{"formula": "Na2Pd5AlI2Cl2", "sg": "I4/mmm", "xc": "r2SCAN+rVV10", "calculated E_gap [eV]": 0.00}
{"formula": "MgBeTe2", "sg": "P41212", "xc": "HSE06", "calculated E_gap [eV]": 3.04}
{"formula": "Sr4GaSn11O16", "sg": "P1", "xc": "HSE06", "calculated E_gap [eV]": 1.39}
{"formula": "Y4AlO6(AsO4)", "sg": "Cc", "xc": "r2SCAN0", "calculated E_gap [eV]": 6.66}